DFT results

- Au4Li3 (Immm): DFT (PBEsol) calculated Eg 0.0 eV
- antimonselite (Sb₂Se₃), 2D slab, 1 monolayer: PET-MAD-S 1.6+D3(BJ) (machine-learned potential) energy of cleavage 0.4 J/m²
- rhombohedral InSe, Au dopant on an In site (site 2 of 2), doped with 7.14% gold: r2SCAN+rVV10 lattice parameter a 4.051 Å, unit-cell parameter c 24.77 Å, average of the 4 shortest interatomic distances from the doping site 2.576 Å, relative change in mean atomic volume -0.345 %
- tetragonal FH₃K₄(100) slab (I4/mmm), 13.7 Å thick layer: rMS-RPBEl (remark: doubtful: it includes the strain energy of another functional's geometry) surface energy σ 0.1 J/m²
- NiO2 (R-3m), sheet, 3 layers: DFT (LDA) CBM depth below vacuum 7.2 eV
- orthorhombic ordered AlP₀.₅As₀.₂₅Sb₀.₂₅ (Amm2), Te dopant on an As site, 1/6 substitution: DFT (r2SCAN) lattice parameter a 4.033 Å, b-axis length 8.077 Å, unit-cell parameter c 11.47 Å, average of the 4 shortest interatomic distances from the doping site 2.718 Å, relative change in mean atomic volume 0.817 %
- NbMnRuIr (F-43m), (110) surface, 4.4 Å film: vdW-DF N(E) within ~0.2 eV of EF 0.997 states/eV per atom, spin polarisation of the electronic states near the Fermi level 16.26 %, maximum local spin moment 3.620 μB
- monoclinic As₂BRb₃(110) slab (C2/c), 6.5 Å thick layer: HISS (remark: doubtful: it includes the strain energy of another functional's geometry) surface energy σ 0.2 J/m²
- IrRhZnAl (F-43m), (110) surface, 6.3 Å film: OFR2 (remark: doubtful) N(E) within ~0.2 eV of EF 0.568 states/eV per atom
- orthorhombic CoGa₂(010) slab (Fddd), 4.3 Å thick layer: DFT (PBEsol) N(E) within ~0.2 eV of EF 0.818 states/eV per atom
- tetragonal Al₅CuNi₂Ti₂(100) slab (P4/mbm), 13.0 Å thick layer: DFT (r2SCAN) work function Φ 4.4 eV
- Cs3PS3 (R3m), neutral Li interstitial, 56-atom cell, from the pure elements: r2SCAN+D4 E_form 0.3 eV